{"compound": "SrLaCu2As2", "space_group": "P-3m1", "system": "Ta substituting for Sr, 1 in 4", "method": "BLYP", "DOS near EF (about ±0.4 eV) [states/eV per atom]": 0.507}
{"compound": "rock-salt InSe(0 0 1) slab", "system": "17.4 Å thin film", "method": "GGA-PBEsol", "DOS near EF (about ±0.2 eV) [states/eV per atom]": 0.425}
{"compound": "Ru₆MoNb", "space_group": "P4/mmm", "system": "zirconium on the niobium site, sublattice concentration 1/4", "method": "HSE", "substitution energy E_sub [eV]": -0.02}
{"compound": "ZrHf2Se5S", "space_group": "Cm", "method": "r2SCAN+D3(BJ)", "formation enthalpy [eV/atom]": -1.62}
{"compound": "GaHfSc₂", "space_group": "P4/mmm", "method": "MS-PBEl", "computed bandgap energy [eV]": 0.00}
{"compound": "MgSc3Ru2", "space_group": "P4/mmm", "method": "DFT-LDA", "computed bandgap energy [eV]": 0.00}
{"compound": "ordered TlBr₀.₈I₀.₂(1 0 0) slab", "space_group": "C2/m", "system": "13.5 Å thin film", "method": "mBEEF", "electron affinity [eV]": 2.93}
{"compound": "CrW", "space_group": "Pm-3m", "system": "vanadium on the tungsten site, 25% V doping", "method": "rVV10", "DOS near EF (about ±0.4 eV) [states/eV per atom]": 0.578}